With r²SCAN+rVV10, we obtain for a bilayer of WSiGeN4 (N-Si-N-W-N-Ge-N from the bottom) on WSiGeN4 (N-Ge-N-W-N-Si-N from the bottom) sliding from AbBcBbA BcCaCcB to AbBcBbA CaAbAaC stacking (sites lettered from the bottom, anions in capitals) (remark: not checked against measurements) an energy barrier per unit area for interlayer sliding of 1.932 meV/Å^2, a peak shear stress between the layers of 574 MPa, a monolayer (1L) 2D stiffness C11 of 547.1 N/m and a monolayer (1L) 2D stiffness C12 of 160.5 N/m.